Simulation summary

1. c-[C(CHCH)CHCHCHCH]* + O* → c-[C(CHC)CHCHCHCH]* + OH* on Ru(0001): rev-vdW-DF2 (remark: this method missed its lab check) ΔE‡ from the separately adsorbed reactants 1.45 eV
2. the reaction Mo((CH3)3CN)2(N(CH3)2)2* + H* → Mo((CH3)3CN)2(N(CH3)2)* + HN(CH3)2* on Mo(111): r2SCAN+rVV10//rev-vdW-DF2 (remark: the same calculation in rev-vdW-DF2 missed its lab check; only an estimate, as no saddle converged; the top lies below the separated reactants or products) ΔE‡ from the separately adsorbed reactants -0.07 eV
3. the reaction CCHCHC(CH)CHC* + O* → CCHCHC(C)CHC* + OH* on Rh(111): RPBE//rev-vdW-DF2 ΔE‡ from the separately adsorbed reactants 1.28 eV
4. reaction dmap* + NH3* → Hdmap* + NH2* on Cu(111), Hdmap: 1-dimethylamino-2-propanol, dmap: 1-dimethylamino-2-propoxide: optB88-vdW//rev-vdW-DF2 (remark: the same calculation in rev-vdW-DF2 missed its lab check) ΔE‡ from the separately adsorbed reactants 0.90 eV